Q: What does ωB97M-V/C-PCM//B3LYP-D4 give for the aqueous cleavage of the In-O bond of In(OH)2(H2O)-OZn(OH)(H2O)2 (a cluster model of an oxide of In, Ga, Zn or Sn, such as IGZO or ITO) by HF with H3O⁺ (3 further explicit waters, etchant at 1 mol/L, its parts already together, a path on which the metal first binds the new group) (remark: this method missed its lab check; the change with temperature is unreliable; the metal has fewer neighbors than in many solids, so may react far more easily than its film; the metal may hold too few waters; ωB97M-V's barriers on metals are below measured ones; forms with a further bridge, which can be much lower, were left out)?
A: The log10 k (Eyring, per bond, k in s⁻¹, 80 °C, 1 M preassociated etchant) is 4.9.

Q: What does ωB97M-V/C-PCM//B3LYP-D4 give for the aqueous cleavage of the Hf-O bond of Hf(OH)3-OAl(OH)2(H2O) (a cluster model of doped or mixed HfO2) by acid hydrolysis with H3O⁺ (extra explicit H2O: 3, etchant: 1 mol/L, reaction type: hydrolysis) (remark: this method missed its lab check; the change with temperature is unreliable; the metal has fewer neighbors than in many solids, so may react far more easily than its film; the metal may hold too few waters; ωB97M-V's barriers on metals are below measured ones; forms with a further bridge, which can be much lower, were left out)?
A: The log10 of the Eyring rate constant per bond (s⁻¹) at 80 °C and 1 M etchant is 4.8 and the log10 of the Eyring rate constant per bond (s⁻¹) at 160 °C and 1 M etchant is 6.1.

Task: estimate the r²SCAN-D4/SMD//B3LYP-D4 result for aqueous-phase scission of the silicon–oxygen bond in Si(OH)2F-OSi(OH)3 (a molecular model for SiO2) by the OH⁻ ion (explicit solvation by 2 further H2O, 1 mol dm⁻³ etchant, by an associative mechanism) (remark: this method missed its lab check; the change with temperature is unreliable).
Answer: log10 of the Eyring rate constant per bond (s⁻¹) at 80 °C and 1 M etchant 7.2

Q: What does LC-ωPBE-D3(BJ)/SMD//B3LYP-D4 give for the rupture of the Si–Si bond in Si(SiH3)F2-SiH3 (a cluster representing silicon) by hydrolysis in aqueous medium with H3PO4 as promoter (explicit solvation by 3 further H2O, 1 mol dm⁻³ etchant, by an associative mechanism) (remark: this method missed its lab check; the change with temperature is unreliable)?
A: The log10 of the Eyring rate constant per bond (s⁻¹) at 80 °C and 1 M etchant is -3.3 and the log10 of the Eyring rate constant per bond (s⁻¹) at 160 °C and 1 M etchant is -2.1.